We ran PBEsol on the (110) surface of Heusler MnRh2Sn (space group Fm-3m) (6.6 Å film) and found that its work function is 4.59 eV.
When a 2D slab of 1T-PtSe2 (space group P-3m1) (3-layer-thick film) is calculated with PBE, the work function is 4.70 eV.